Calculated properties

At the DFT (r2SCAN) level, NaAsS₂ (space group C2/c) shows a lowest zone-center optical phonon frequency (negative if imaginary) of 39.18 cm^-1, an average high-frequency dielectric constant of 6.480 and a static refractive index n(0) averaged over directions of 2.546.

According to DFT (r2SCAN), A15 Cr₃Si (-3.6% equibiaxial strain in (001)) has a DOS near EF (about ±0.2 eV) of 0.603 states/eV per atom, an E(ε) − E(0) of 59.83 meV per atom and a mean in-plane stress σ∥ (positive = tensile) of -25.29 GPa.

At the DFT-PBEsol level, HfZnN₂ (space group I-42d) shows a conduction-band effective mass of 0.60 m_0.

According to RPA@PBEsol, L10 NiPt (space group P4/mmm) (remark: doubtful: it includes the strain energy of another functional's geometry) has a ΔEf of -0.13 eV atom⁻¹. Experimentally, Pt0.5Ni0.5 (alloy, Fm-3m) has a formation enthalpy of -9.264 kJ/mol (298 K, solid solution, from solid Pt and Ni).